DFT results

Within PBE+D3(BJ), CdZn3O4 (Cm) (+1% uniaxial strain along [100]) is found to have a volume per atom of 13.2 Å³/atom.
TiVO4 (I-4m2) (+2.4% biaxial strain in the (001) plane) was studied in PET-OMat-S (machine-learned potential), where its E_strain equals 10.02 meV/atom and its mean biaxial stress (tension positive) equals 5.358 GPa.